Calculated properties

Task: estimate the r²SCAN result for NiSc [Pm-3m].
Answer: calculated density 5.498 g/cm^3, mean nearest-neighbour distance 2.729 Å, cell parameter a 3.152 Å and average distance from the Sc site to its 8 nearest neighbors 2.729 Å
As measured, it has a = 3.171 Å (CsCl type).